Computed values

1. gaseous ZnEt(NMe2), name: (dimethylamido)(ethyl)zinc: ωB97X-D3(BJ) distance between the central Zn atom and a coordinating C atom 1.940 Å, zinc–nitrogen distance 1.817 Å, θ_C-Zn-N 180 degrees
2. gaseous ZnMe2(OMe2), name: (dimethyl ether)dimethylzinc: ωB97X-D3(BJ) distance between the central Zn atom and a coordinating C atom 1.963 Å, zinc–oxygen distance 2.349 Å, bond angle ∠(C–Zn–C) 164 degrees, θ_C-Zn-O 98 degrees
3. gaseous ZnEt(OH)⁻, doublet, anion of: ethyl(hydroxo)zinc: ωB97X-D3(BJ) (remark: the ion is at best metastable) distance between the central Zn atom and a coordinating C atom 2.018 Å, zinc–oxygen distance 1.879 Å, θ_C-Zn-O 132 degrees
4. gaseous Zn(C2H5)(hfac), hfac: hexafluoroacetylacetonate: PBE0-D3(BJ) central Zn to ligand C bond distance 1.935 Å, d<sub>min</sub>(Zn-O), centre to ligand 1.967 Å, largest central-atom-to-ligand Zn-O bond distance 1.982 Å, IAO atomic charge at the Zn center 1.31 e, QTAIM charge on the central Zn atom 1.06 e
5. gaseous ZnEt2(AsH3): PBE0-D3(BJ) distance from the central Zn to the ligand C atom 1.949 Å, distance from the central Zn to the ligand As atom 3.197 Å, IAO atomic charge at the Zn center 1.16 e, atoms-in-molecules (AIM) charge of the central Zn atom 0.79 e
6. gas-phase silylation reaction Zn(C<sub>2</sub>H<sub>5</sub>)<sub>2</sub> + SiH<sub>2</sub>Cl<sub>2</sub> → Zn(SiHCl<sub>2</sub>)(C<sub>2</sub>H<sub>5</sub>) + C<sub>2</sub>H<sub>6</sub>: ωB97X-D3(BJ) internuclear separation of the reacting Zn–C bond in the first reactant 1.96 Å, Zn-C Mayer BO (reacting bond, reactant 1) 0.97, Hirshfeld partial charge on the Zn atom of the first reactant 0.48 e, r(H-Si) for the reacting bond of reactant 2 1.47 Å, H-Si Mayer BO (reacting bond, reactant 2) 0.94
7. gaseous ZnEtI⁻, doublet, anion of: ethyliodozinc: ωB97X-D3(BJ) distance between the central Zn atom and a coordinating C atom 2.044 Å, zinc–iodine distance 2.676 Å, θ_C-Zn-I 113 degrees
8. gas-phase proton-transfer reaction Zn(CH<sub>3</sub>)<sub>2</sub> + N<sub>2</sub>H<sub>4</sub> → Zn(NH<sub>2</sub>NH)(CH<sub>3</sub>) + CH<sub>4</sub>: ωB97X-D3(BJ) internuclear separation of the reacting Zn–C bond in the first reactant 1.94 Å, Zn-C Mayer BO (reacting bond, reactant 1) 1.01, Hirshfeld partial charge on the Zn atom of the first reactant 0.48 e, r(H-N) for the reacting bond of reactant 2 1.02 Å, H-N Mayer BO (reacting bond, reactant 2) 0.99
9. encounter complex for gas-phase formation of Zn(N(CH<sub>3</sub>)<sub>2</sub>)(CH<sub>3</sub>) and SiH<sub>3</sub>CH<sub>3</sub> from Zn(CH<sub>3</sub>)<sub>2</sub> and SiH<sub>3</sub>N(CH<sub>3</sub>)<sub>2</sub> by ligand exchange, multiplicity = 1: ωB97X-D3(BJ) interatomic distance R(Zn-C) for the bond cleaved during the reaction 1.97 Å, Zn-C Mayer bond order (bond broken by the reaction) 1.01, interatomic distance R(Si-N) for the bond cleaved during the reaction 1.75 Å, Si-N Mayer bond order (bond broken by the reaction) 0.95, separation of the zinc and nitrogen atoms between which the reaction forms a bond 2.35 Å, Mayer bond order of the Zn–N bond formed in the reaction 0.15